{"compound": "aqueous reaction H3PO4 + Hf(OH)3(OAl(OH)2(H2O)) → P(O)(OH)2(OHf(OH)3) + Al(OH)3(H2O)", "system": "1 M undissociated species in pure water, implicit solvent only", "method": "LC-ωPBE-D3(BJ)/SMD//B3LYP-D4", "remark": "checked against only a few measurements", "Gibbs free energy change for the reaction at 25 °C [kJ/mol]": -14.5}
{"compound": "[Si(OH)3(BH3)]⁻ + HF → [BH4]⁻ + SiF(OH)3 (in water)", "system": "1 M undissociated species in pure water, implicit solvent only", "method": "r2SCAN-D4/SMD//B3LYP-D4", "remark": "ωB97M-V favors borates' fluorination far too much, to judge by measurements; the continuum hydrates HF too weakly", "Gibbs free energy change for the reaction at 25 °C [kJ/mol]": -148.8}
{"compound": "reaction HF + Si(OH)2(CH2Cl)(OSiH3) → SiH3(OH) + SiF(OH)2(CH2Cl) in aqueous solution", "system": "1 M undissociated species in pure water, implicit solvent only", "method": "DLPNO-CCSD(T)/CBS//B3LYP-D4 plus ωB97M-V/SMD solvation", "remark": "checked against only a few measurements; the continuum hydrates HF too weakly", "Gibbs free energy change for the reaction at 25 °C [kJ/mol]": -24.9}
{"compound": "aqueous reaction HF + H16Si10 (SMILES [SiH2]1[SiH]2[SiH2][SiH]3[SiH2][SiH]1[SiH2][SiH]([SiH2]2)[SiH2]3) → H15FSi10 (SMILES F[Si]12[SiH2][SiH]3[SiH2][SiH]([SiH2][SiH]([SiH2]3)[SiH2]1)[SiH2]2) + H2", "system": "1 M undissociated species in pure water, implicit solvent only", "method": "r2SCAN-D4/SMD//B3LYP-D4", "remark": "checked against only a few measurements; the continuum hydrates HF too weakly", "Gibbs free energy change for the reaction at 25 °C [kJ/mol]": -75.1}
{"compound": "aqueous reaction H2O + [P(O)2(OH)(OP(O)(OH)2)]⁻ → H3PO4 + [P(O)2(OH)2]⁻", "system": "1 M undissociated species in pure water, implicit solvent only", "method": "r2SCAN-D4/SMD//B3LYP-D4", "remark": "checked against only a few measurements", "Gibbs free energy change for the reaction at 25 °C [kJ/mol]": 2.6}
{"compound": "aqueous exchange reaction with reactants H3PO4 + SiF3(OAs(OH)2) and products SiF3(OP(O)(OH)2) + As(OH)3", "system": "1 M undissociated species in pure water, implicit solvent only", "method": "DLPNO-CCSD(T)/CBS//B3LYP-D4 plus ωB97M-V/SMD solvation", "remark": "checked against only a few measurements", "Gibbs free energy change for the reaction at 25 °C [kJ/mol]": 18.4}
{"compound": "reaction NH3 + Si(OH)(NH2)2(NHSiH3) → SiH3(NH2) + Si(OH)(NH2)3 in aqueous solution", "system": "1 M undissociated species in pure water, implicit solvent only", "method": "ωB97M-V/C-PCM//B3LYP-D4", "remark": "checked against only a few measurements", "Gibbs free energy change for the reaction at 25 °C [kJ/mol]": 12.5}
{"compound": "the aqueous reaction H3PO4 + Ga(OH)2(OGa(OH)2(H2O))(H2O) → P(O)(OH)2(OGa(OH)2(H2O)) + Ga(OH)3(H2O)", "system": "undissociated molecules at 1 mol/L in pure water, no explicit solvent", "method": "DLPNO-CCSD(T)/CBS//B3LYP-D4 plus ωB97M-V/SMD solvation", "remark": "checked against only a few measurements", "Gibbs free energy change for the reaction at 25 °C [kJ/mol]": -1.0}
{"compound": "reaction SiF(CH2SiH3)3 + H2O → SiH3(CH3) + SiF(OH)(CH2SiH3)2 in aqueous solution", "system": "1 M undissociated species in pure water, implicit solvent only", "method": "ωB97M-V/C-PCM//B3LYP-D4", "remark": "checked against only a few measurements", "Gibbs free energy change for the reaction at 25 °C [kJ/mol]": -104.1}
{"compound": "[BF2(OH)2]⁻ + HF → [BF3(OH)]⁻ + H2O (in water)", "system": "1 M undissociated species in pure water, implicit solvent only", "method": "ωB97M-V/SMD//B3LYP-D4", "remark": "ωB97M-V favors borates' fluorination far too much, to judge by measurements; the continuum hydrates HF too weakly", "Gibbs free energy change for the reaction at 25 °C [kJ/mol]": -51.0, "change in electronic energy on reaction [kJ/mol]": -58.6}
{"compound": "reaction HCl + Si(OH)3(SiH3) → SiCl(OH)3 + SiH4 in aqueous solution", "system": "1 M undissociated species in pure water, implicit solvent only", "method": "ωB97M-V/C-PCM//B3LYP-D4", "remark": "checked against only a few measurements", "Gibbs free energy change for the reaction at 25 °C [kJ/mol]": -118.4}
{"compound": "aqueous reaction H3PO4 + Al(OH)2(OAl(OH)2(H2O))(H2O) → P(O)(OH)2(OAl(OH)2(H2O)) + Al(OH)3(H2O)", "system": "1 M undissociated species in pure water, implicit solvent only", "method": "LC-ωPBE-D3(BJ)/SMD//B3LYP-D4", "remark": "checked against only a few measurements", "Gibbs free energy change for the reaction at 25 °C [kJ/mol]": 0.0}
{"compound": "aqueous reaction H3PO4 + Ga(OH)2(NHGa(OH)2(H2O))(H2O) → P(O)(OH)2(OGa(OH)2(H2O)) + Ga(OH)2(NH2)(H2O)", "system": "1 M undissociated species in pure water, implicit solvent only", "method": "ωB97M-V/SMD//B3LYP-D4", "remark": "checked against only a few measurements", "Gibbs free energy change for the reaction at 25 °C [kJ/mol]": -48.5, "change in electronic energy on reaction [kJ/mol]": -42.2}
{"compound": "reaction H2O2 + SiH(GeH3)2(SiH3) → H2O + SiH(GeH3)2(OSiH3) in aqueous solution", "system": "1 M undissociated species in pure water, implicit solvent only", "method": "ωB97M-V/C-PCM//B3LYP-D4", "remark": "checked against only a few measurements", "Gibbs free energy change for the reaction at 25 °C [kJ/mol]": -483.1}
{"compound": "reaction of Ti(OH)3(OSi(OH)3) with HF in water to yield SiF(OH)3 and Ti(OH)4", "system": "1 M undissociated species in pure water, implicit solvent only", "method": "r2SCAN-D4/SMD//B3LYP-D4", "remark": "checked against only a few measurements; the continuum hydrates HF too weakly", "Gibbs free energy change for the reaction at 25 °C [kJ/mol]": -32.6}
{"compound": "reaction Si(OCH3)(OSiH3)3 + H2O → Si(OH)(OCH3)(OSiH3)2 + SiH3(OH) in aqueous solution", "system": "1 M undissociated species in pure water, implicit solvent only", "method": "DLPNO-CCSD(T)/CBS//B3LYP-D4 plus ωB97M-V/SMD solvation", "remark": "checked against only a few measurements", "Gibbs free energy change for the reaction at 25 °C [kJ/mol]": 7.6}
{"compound": "reaction H2O + SiH3(NHSiH3) → SiH3(NH2) + SiH3(OH) in aqueous solution", "system": "1 M undissociated species in pure water, implicit solvent only", "method": "DLPNO-CCSD(T)/CBS//B3LYP-D4 plus ωB97M-V/SMD solvation", "remark": "checked against only a few measurements", "Gibbs free energy change for the reaction at 25 °C [kJ/mol]": -27.7}
{"compound": "[BF2(OH)2]⁻ + H2O → [BF(OH)3]⁻ + HF (in water)", "system": "1 M undissociated species in pure water, implicit solvent only", "method": "r2SCAN-D4/SMD//B3LYP-D4", "remark": "ωB97M-V favors borates' fluorination far too much, to judge by measurements; the continuum hydrates HF too weakly", "Gibbs free energy change for the reaction at 25 °C [kJ/mol]": 56.4}
{"compound": "reaction HF + SiH2(GeH3)2 → SiHF(GeH3)2 + H2 in aqueous solution", "system": "1 M undissociated species in pure water, implicit solvent only", "method": "LC-ωPBE-D3(BJ)/SMD//B3LYP-D4", "remark": "checked against only a few measurements; the continuum hydrates HF too weakly", "Gibbs free energy change for the reaction at 25 °C [kJ/mol]": -71.3}
{"compound": "reaction Si(CH3)3(OSiF3) + H2O → Si(OH)(CH3)3 + SiF3(OH) in aqueous solution", "system": "1 M undissociated species in pure water, implicit solvent only", "method": "PBE0-D3(BJ)/SMD//B3LYP-D4", "remark": "checked against only a few measurements", "Gibbs free energy change for the reaction at 25 °C [kJ/mol]": 13.1}
{"compound": "reaction H2O + Al(OH)2(SbH2)(H2O) → Al(OH)3(H2O) + SbH3 in aqueous solution", "system": "1 M undissociated species in pure water, implicit solvent only", "method": "ωB97M-V/C-PCM//B3LYP-D4", "remark": "checked against only a few measurements", "Gibbs free energy change for the reaction at 25 °C [kJ/mol]": -84.8}
{"compound": "reaction HBr + GaCl2(NH2)(H2O) → NH3 + GaBrCl2(H2O) in aqueous solution", "system": "1 M undissociated species in pure water, implicit solvent only", "method": "ωB97M-V/SMD//B3LYP-D4", "remark": "checked against only a few measurements", "Gibbs free energy change for the reaction at 25 °C [kJ/mol]": -14.8, "change in electronic energy on reaction [kJ/mol]": -20.6}
{"compound": "reaction CH3C(O)OOH + GeH(OH)(GeH3)2 → CH3COOH + Ge(OH)2(GeH3)2 in aqueous solution", "system": "1 M undissociated species in pure water, implicit solvent only", "method": "r2SCAN-D4/SMD//B3LYP-D4", "remark": "checked against only a few measurements", "Gibbs free energy change for the reaction at 25 °C [kJ/mol]": -366.3}
{"compound": "the aqueous reaction CH3C(O)OOH + SiHF2(OH) → CH3COOH + SiF2(OH)2", "system": "undissociated molecules at 1 mol/L in pure water, no explicit solvent", "method": "r2SCAN-D4/SMD//B3LYP-D4", "remark": "checked against only a few measurements", "Gibbs free energy change for the reaction at 25 °C [kJ/mol]": -436.9}
{"compound": "the aqueous reaction HF + In(OH)2(OGa(OH)2(H2O))(H2O) → GaF(OH)2(H2O) + In(OH)3(H2O)", "system": "undissociated molecules at 1 mol/L in pure water, no explicit solvent", "method": "ωB97M-V/C-PCM//B3LYP-D4", "remark": "checked against only a few measurements", "Gibbs free energy change for the reaction at 25 °C [kJ/mol]": 2.6}
{"compound": "the aqueous reaction H2SO4 + Si(OH)(NHSiH3)3 → SiH3(NH2) + Si(OH)(NHSiH3)2(OS(O)2(OH))", "system": "undissociated molecules at 1 mol/L in pure water, no explicit solvent", "method": "DLPNO-CCSD(T)/CBS//B3LYP-D4 plus ωB97M-V/SMD solvation", "remark": "checked against only a few measurements", "Gibbs free energy change for the reaction at 25 °C [kJ/mol]": -55.3}
{"compound": "reaction H2O + GeH3(GeH3) → H2 + GeH2(OH)(GeH3) in aqueous solution", "system": "1 M undissociated species in pure water, implicit solvent only", "method": "ωB97M-V/C-PCM//B3LYP-D4", "remark": "checked against only a few measurements", "Gibbs free energy change for the reaction at 25 °C [kJ/mol]": 2.5}
{"compound": "reaction H2O + GeH(GeH3)2(SiH3) → GeH(OH)(GeH3)2 + SiH4 in aqueous solution", "system": "1 M undissociated species in pure water, implicit solvent only", "method": "ωB97M-V/SMD//B3LYP-D4", "remark": "checked against only a few measurements", "Gibbs free energy change for the reaction at 25 °C [kJ/mol]": 0.7, "change in electronic energy on reaction [kJ/mol]": 19.9}
{"compound": "the aqueous reaction CH3C(O)OOH + [SiH(OH)(BH3)(SiH3)]⁻ → CH3COOH + [Si(OH)2(BH3)(SiH3)]⁻", "system": "undissociated molecules at 1 mol/L in pure water, no explicit solvent", "method": "LC-ωPBE-D3(BJ)/SMD//B3LYP-D4", "remark": "checked against only a few measurements", "Gibbs free energy change for the reaction at 25 °C [kJ/mol]": -437.2}
{"compound": "the aqueous reaction SiF2(NH2)2 + H2O → NH3 + SiF2(OH)(NH2)", "system": "undissociated molecules at 1 mol/L in pure water, no explicit solvent", "method": "DLPNO-CCSD(T)/CBS//B3LYP-D4 plus ωB97M-V/SMD solvation", "remark": "checked against only a few measurements", "Gibbs free energy change for the reaction at 25 °C [kJ/mol]": -38.5}
{"compound": "reaction of SiF2(NHSiH3)2 with H3PO4 in aqueous solution to form SiH3(NH2) and SiF2(NHSiH3)(OP(O)(OH)2)", "system": "1 M undissociated species in pure water, implicit solvent only", "method": "DLPNO-CCSD(T)/CBS//B3LYP-D4 plus ωB97M-V/SMD solvation", "remark": "checked against only a few measurements", "Gibbs free energy change for the reaction at 25 °C [kJ/mol]": -18.8}
{"compound": "the aqueous reaction H2O + GeHF(GeH3)2 → GeH4 + GeHF(OH)(GeH3)", "system": "undissociated molecules at 1 mol/L in pure water, no explicit solvent", "method": "LC-ωPBE-D3(BJ)/SMD//B3LYP-D4", "remark": "checked against only a few measurements", "Gibbs free energy change for the reaction at 25 °C [kJ/mol]": -13.1}